When wurtzite-derived Zn2PN3 (temperature: 300) is calculated with HSE06, the lattice thermal conductivity along c at 300 K by the Boltzmann equation in HSE06 is 32.44 W/(m K). When chalcopyrite CdSiAs2 (I-42d) (temperature: 300) is calculated with HSE06, the lattice thermal conductivity along c at 300 K by the Boltzmann equation in HSE06 is 7.84 W/(m K). When Sr3Ta6Si4O26 (P-62m) (temperature: 300) is calculated with HSE06, the lattice thermal conductivity along c at 300 K by the Boltzmann equation in HSE06 is 2.07 W/(m K). When NaGaSi2O6 clinopyroxene (temperature: 300) is calculated with HSE06, the lattice thermal conductivity along c at 300 K by the Boltzmann equation in HSE06 is 8.01 W/(m K). When Tl2Te3O7 (P-1) (temperature: 300) is calculated with HSE06+D3, the lattice thermal conductivity along c at 300 K by the Boltzmann equation in HSE06 is 0.70 W/(m K). We ran HSE06 on MgInAlS4 (P4_122) (temperature: 300) and found that its lattice thermal conductivity along c at 300 K by the Boltzmann equation in HSE06 is 5.50 W/(m K). When ZnIn2SnO6 (Ibca) (temperature: 300) is calculated with HSE06, the lattice thermal conductivity along c at 300 K by the Boltzmann equation in HSE06 is 5.26 W/(m K). We ran HSE06 on CeCdV2O8 (I-4m2) (temperature: 300) and found that its lattice thermal conductivity along c at 300 K by the Boltzmann equation in HSE06 is 3.00 W/(m K). When CuZn2AlSe4 (I-4) (temperature: 300) is calculated with HSE06, the lattice thermal conductivity along c at 300 K by the Boltzmann equation in HSE06 is 7.52 W/(m K). We ran HSE06 on BeZnSi2As4 (I-4) (temperature: 300) and found that its lattice thermal conductivity along c at 300 K by the Boltzmann equation in HSE06 is 37.32 W/(m K). When In2GeSe (I-42d) (temperature: 300) is calculated with HSE06, the lattice thermal conductivity along c at 300 K by the Boltzmann equation in HSE06 is 5.61 W/(m K). When AgCdGaTe3 (Cc) (temperature: 300) is calculated with HSE06, the lattice thermal conductivity along c at 300 K by the Boltzmann equation in HSE06 is 2.08 W/(m K) and the rise in the lattice thermal conductivity in HSE06 at 300 K with one isotope of each element is 0.39 %.